With HSE06, we obtain for a neutral Ge vacancy (site 3 of 3) in IrGe2 (C2/m) (36-atom cell, Ge-rich) (remark: doubtful: it includes the strain energy of another functional's geometry) a formation energy E$_{f}$ of 2.23 eV.